We ran r2SCAN+rVV10 on monoclinic lithium tin oxide Li₂SnO₂ (C2/c) and found that its volume per atom is 12.0 Å3/atom.
When BaAg2GaAs (I4mm) is calculated with DFT-PBEsol, the electron-phonon resistivity at 300 K is 22.5 micro-ohm cm.
We ran DFT-r2SCAN on orthorhombic LiZn₂BO₄ (Pnma) and found that its m_h* along the heaviest direction is 3.97 m_e, its energy separation to the next band at the valence band maximum is 0.05 eV, its minimum CB to CB+1 separation ΔE_min around the CBM is 1.51 eV, its minimum splitting between the top two valence bands near the VBM is 0.00 eV, its energy of the lowest opposite-spin conduction state above the conduction band minimum is 0.00 eV and its magnitude of the exchange splitting of the valence band edge is 0.00 eV.
We ran Boltzmann equation in r2SCAN on trigonal Sm₂CF₂ (P3̄m1) (temperature: 300) and found that its average κ_L (r2SCAN, 300 K) is 5.9 W/mK, its lattice contribution to the thermal conductivity along the least conducting axis at 300 K, calculated by solving the BTE with the r²SCAN functional is 4.99 W/mK, its κ_ph anisotropy ratio (max/min, 300 K, r2SCAN-BTE) is 1.27, its average frequency-normalised phonon broadening at 300 K at the r2SCAN level is 2.8 % and its wave-like tunneling fraction of the lattice thermal conductivity at 300 K from the Boltzmann transport equation with r2SCAN is 4 %.
When hexagonal lanthanum rhodium boride LaRh₃B₂ (P6/mmm) is calculated with DFT-r2SCAN, the √⟨v_F²⟩ is 5.26 10⁵ m/s.
We ran DFT-r2SCAN on monoclinic lithium lutetium magnesium nitride LiLuMgN₂ (P2/m) and found that its total magnetic moment per atom is 0.00 μB/atom.
We ran TASK on orthorhombic sodium copper zirconium selenide NaCuZrSe₃ (Pnma) and found that its calculated direct–fundamental bandgap difference (TASK) is 0.00 eV.
We ran r2SCAN+D4 on LaScSe3 (Cmcm) and found that its D_calc is 5.58 g cm⁻³ and its decomposition energy ΔE_d (compound minus competing phases) is -8 meV/atom.
We ran DFT-r2SCAN on hexagonal praseodymium platinum antimonide PrPtSb (P6₃mc) and found that its volume per atom is 24.8 Å3/atom.
When γ-PdCl₂ (gap: HSE06, wavelength: 589, thickness: 500) is calculated with r2SCAN+rVV10 with independent particles and HSE06's gap, at 589 nm, the real part of the refractive index at 589 nm (provided the direct gap exceeds the photon energy) is 2.51 and the birefringence at 589 nm (if below the direct band gap) is 0.601.
We ran DFT-r2SCAN on tetragonal Li-Pd-Pb compound Li₃Pd₄Pb (P4/mmm) and found that its total magnetic moment per atom is 0.00 μB/atom.
We ran r2SCAN, from the Fermi surface on rhombohedral barium palladium bismuth sulfide Ba₃Pd₂Bi₂S (R3̄m) and found that its mean free-carrier plasma frequency ω_pl is 3.42 eV.
We ran DFT-r2SCAN on double perovskite Ba₂CdWO₆ and found that its E_f is -2.64 eV/atom.
When Sr2Mg2AuP3 (P63/mmc) is calculated with DFT-HSE06, the calculated minimum direct band gap is 0.43 eV.
We ran DFT-r2SCAN on orthorhombic MgGeN₂ (Pmc2₁) and found that its D_calc is 4.44 g cm⁻³ and its cohesive energy is 4.49 eV/atom. As measured, MgGeN2 (Pna21) has a density of 4.41 g/cm³ (X-ray density, X-ray powder diffraction).
When KAu3S2 (P-3m1) is calculated with r2SCAN+rVV10, the DOS effective mass of electrons m_de is 0.71 m_e, the minimum directional electron effective mass is 0.33 m_e, the electron effective mass in the heaviest direction is 1.05 m_e, the CB to CB+1 separation ΔE at the CBM k-point is 1.45 eV, the hole density-of-states effective mass is 0.93 m_e and the lowest hole effective mass in any crystal direction is 0.36 m_e.
We ran DFT-HSE06 on CsTe2 (C2) and found that its calculated minimum direct band gap is 1.29 eV.
We ran DFT-r2SCAN on KHoTi2O6 (C2/m) and found that its E_f is -3.32 eV/atom.
When orthorhombic scandium titanium nitride Sc₂TiN₃ (Immm) is calculated with DFT-r2SCAN, the E_f is -2.09 eV/atom.
We ran DFT-r2SCAN on tetragonal lithium zinc germanide Li₄Zn₃Ge (P4̄m2) and found that its photon-energy span of the hyperbolic band is 0.00 eV, its chroma √(a*² + b*²) is 18, its CIE 1976 lightness (L*) is 67, its CIELAB a* is 18, its CIE 1976 colour parameter b* is -5 and its minimum plasma frequency over polarization directions is 5.39 eV.
We ran DFT-HSE06 on LuAlCO (P3m1) and found that its calculated minimum direct band gap is 3.55 eV.
We ran DFT-PBEsol on hexagonal Sr-Pd-Cu compound SrPd₂Cu₃ (P6/mmm) and found that its volume per atom is 16.4 Å3/atom.
When cubic lithium zinc germanide Li₂ZnGe (F4̄3m) is calculated with DFT-r2SCAN, the D_calc is 4.45 g cm⁻³ and the cohesive energy is 2.49 eV/atom. In experiments on Li2ZnGe (low-temperature β, Li2ZnSi type, P-3m1), the density is 3.77 g/cm³ (X-ray density, X-ray diffraction).
When monoclinic Ga₂S₃ (Cc) is calculated with DFT-r2SCAN, the hydrostatic piezoelectric coefficient d_h is 3.6 pC/N, the largest shear component of the piezoelectric tensor d_ij is 6.9 pC/N and the k²_max (thickness-shear mode) is 1.5 %.